optB86b-vdW predicts that a Sn_In center (site 1 of 2) in rhombohedral ScInO₃ (R3) (on 1 of 8 sublattice sites) (remark: doubtful: it includes the strain energy of another functional's geometry) has a substitutional energy of 1.09 eV.
hybrid DFT (HSE06) predicts that Si substituting for Ga (site 3 of 4) in In3Ga4PAs6 (Cm) (1 in 12) (remark: doubtful: it includes the strain energy of another functional's geometry) has a substitutional energy of 1.66 eV.
BEEF-vdW predicts that Ni substituting for Si (next to 3 Hf and 6 Pt) in Hf3Pt4Si4 (C2/m) (1 in 12) (remark: doubtful: it includes the strain energy of another functional's geometry) has a substitutional energy of 1.34 eV.
DFT (r2SCAN) gives Pb substituting for Sr in SrGd2O4 (Fd-3m) (1 in 4) (remark: doubtful: it includes the strain energy of another functional's geometry) a substitutional energy of 3.97 eV.